First-principles data

When NiAs-type RhTe (compare: structure) is calculated with RPBE against the same structure, the energy in RPBE above the lower structure in its try's report is 56 meV per atom.
When orthorhombic Ga3 Pd5 (Cmmm) is calculated with PBEsol, quasi-harmonic to first order, the mean linear thermal expansion at 300 K by PBEsol is 14.1 10⁻⁶/K, the mean linear thermal expansion from 300 to 1000 K by PBEsol is 14.6 10⁻⁶/K, the mean Grüneisen parameter at 300 K by PBEsol is 2.59 and the thermal pressure coefficient at 300 K by PBEsol is 7.22 MPa/K.
When chalcopyrite BeSiN<sub>2</sub> (I-42d) (carriers: electrons, per-atom: 0.1) is calculated with DFT (r2SCAN), the superconducting temperature with 0.1 electrons per atom in r2SCAN is 19.2 K, the superconducting temperature by anisotropic theory with 0.1 electrons per atom in r2SCAN is 19.3 K, the electron-phonon coupling λ with 0.1 electrons per atom in r2SCAN is 0.72 and the logarithmic mean energy of the phonons that couple with 0.1 electrons per atom in r2SCAN is 46.9 meV.
We ran r2SCAN+rVV10 on LiReN2 (P63/mmc) and found that its volume is 9.1 Å³/atom.
We ran r2SCAN+rVV10 on c-Na<sub>3</sub>SbS<sub>4</sub> and found that its largest coupling of a longitudinal thickness vibration is 25.4 %, its largest longitudinal piezoelectric stress coefficient is 1.05 C/m² and its hydrostatic piezoelectric coefficient is 0.0 pC/N.
When tetragonal Li2 Mn1 Ni1 O4 (I-4m2) is calculated with r2SCAN+U, harmonic, the lowest optical phonon at Γ (negative if imaginary) by r2SCAN+U is 124 cm⁻¹, the highest phonon at Γ without the LO shift by r2SCAN+U is 538 cm⁻¹, the lowest phonon among the waves that double the cell (negative if imaginary) by r2SCAN+U is 83 cm⁻¹, the most imaginary phonon (negative, or 0 if there is none) by r2SCAN+U is 0 cm⁻¹, the top of the phonon spectrum by r2SCAN+U is 567 cm⁻¹ and the mean phonon frequency by r2SCAN+U is 365 cm⁻¹.
When K2PtTe2 (Immm) is calculated with r2SCAN+rVV10, the density is 5.52 g/cm³, the energy above competing phases is -48 meV/atom and the cohesive energy is 3.53 eV/atom.
When thortveitite-type Sc<sub>2</sub>Si<sub>2</sub>O<sub>7</sub> is calculated with DFT (r2SCAN), the density is 3.39 g/cm³, the energy above competing phases is -31 meV/atom and the cohesive energy is 6.83 eV/atom. In experiments on it, the density is 3.3 g/cm³ (thortveitite).
When NaB2N2 (Pmc21) is calculated with r2SCAN+rVV10, the density is 1.47 g/cm³, the energy above competing phases is 90 meV/atom, the cohesive energy is 5.70 eV/atom and the states at Fermi level is 0.09 per eV per atom.
We ran DFT-PBEsol on tetragonal Ge1 Ni2 Si1 Sr1 (I4mm) and found that its phonon-limited resistivity at 300 K along the best direction is 25.03 μΩ cm, its ratio of the highest to the lowest resistivity by direction is 1.06, its phonon-limited resistivity at 77 K by Ziman's formula is 4.97 μΩ cm, its rise of the phonon-limited resistivity with temperature at 300 K is 0.35 % per K, its Drude lifetime of the electrons at 300 K is 6.9 fs and its plasma energy in PBEsol is 5.22 eV.
When orthorhombic Cd1 In1 Sr1 (Pnma) is calculated with r2SCAN, from the optical spectrum, the plasma energy of the free electrons is 3.41 eV.
When monoclinic Li4 O6 Si1 Ti1 (Cm) (temperature: 300) is calculated with Boltzmann equation in r2SCAN, the mean lattice thermal conductivity in r2SCAN at 300 K is 9.2 W/(m K), the lattice thermal conductivity in its worst direction at 300 K by the Boltzmann equation in r2SCAN is 8.21 W/(m K), the ratio of the best direction's lattice thermal conductivity to the worst's at 300 K by the Boltzmann equation in r2SCAN is 1.35, the mean width of the phonons, as a share of their frequency, at 300 K by the Boltzmann equation in r2SCAN is 1.6 % and the share of the lattice thermal conductivity that is tunnelling between modes at 300 K by the Boltzmann equation in r2SCAN is 4 %.